Calculated properties

Q: What does r2SCAN give for LaAu7Zn5 [C2]?
A: The N(E) within ~0.4 eV of E_F is 0.334 states/eV per atom.

Q: What does r2SCAN give for Ca_{Ta} in M'-YTaO4 (1-in-4 replacement)?
A: The unit-cell edge length a is 5.234 angstrom, the lattice constant b is 5.453 angstrom, the unit-cell edge length c is 5.355 angstrom, the avg. dopant–NN distance (6 neighbors) is 2.292 angstrom and the relative variation of the volume per atom is 3.372 %.

Task: estimate the HSE12s result for W_{Al} in rhombohedral LaAlO3 (1-in-8 replacement) (remark: doubtful: differences from other cells or methods may come from unequal k-meshes, smearings or other settings).
Answer: highest spin moment of any atom 1.549 μ_B

Q: What does LDA give for W_{Sc} in MgSc2Al9 [P4/mmm] (1-in-8 replacement)?
A: The N(E) within ~0.4 eV of E_F is 0.413 states/eV per atom.

Task: estimate the PBEsol result for Co4PdNi3 [C2/m].
Answer: B_0 229 GPa

Q: What does HSE06 give for neutral Mo_{Bi} in MoBiF6 [R-3] (supercell of 32 atoms)?
A: The calculated largest gap near E_F is 3.303 eV, the calculated electronic gap between occupied and empty levels is 3.303 eV, the net spin magnetisation per cell is 15 μ_B and the highest spin moment of any atom is 2.075 μ_B.

Q: What does PBEsol give for Zr4CoNi [Cmme]?
A: The N(E) within ~0.4 eV of E_F is 1.164 states/eV per atom.

Q: What does HISS give for a 2D slab of LuScS2Br2 [Pmm2] (1L)?
A: The calculated E_g (direct) is 3.961 eV and the directionally averaged hole effective mass (harmonic mean) is 0.457 m_0.

Task: estimate the PBEsol result for LuCu2Si2 [I4/mmm].
Answer: enthalpy of formation -0.60 eV per atom

Q: What does rev-vdW-DF2 give for a (0001)-oriented La2Pd6Zn surface [P-3m1] (11.7-Å-thick slab) (remark: doubtful: it includes the strain energy of another functional's geometry)?
A: The γ_surf is 1.18 J/m^2.

Q: What does HISS give for HfZrTa2Te8 [P-3m1]?
A: The N(E) within ~0.4 eV of E_F is 0.340 states/eV per atom.

Task: estimate the r2SCAN result for AgIn2PSe2 [I-4m2].
Answer: calculated largest gap near E_F 0.338 eV and calculated electronic gap between occupied and empty levels 0.338 eV

Task: estimate the r2SCAN result for neutral Vac_{La} in La2WO6 [P2_1/c] (supercell of 36 atoms).
Answer: highest spin moment of any atom 0.688 μ_B

Q: What does LDA give for neutral Vac_{Al} (site 1 of 6) in Al3PAsSb [P1] (48 atoms per supercell, pure elements as reference) (remark: doubtful: it includes the strain energy of another functional's geometry)?
A: The E_f is 3.75 eV.

Task: estimate the PBEsol result for a (010)-oriented Ni7Zn3 surface [C2/m] (5.4-Å-thick slab).
Answer: magnetic moment 0.23 μB per atom

Q: What does PBEsol give for neutral Vac_{S} (site 2 of 4) in Pb2CdSnS4 [Pmm2] (32 atoms per supercell, pure elements as reference)?
A: The E_f is 2.25 eV.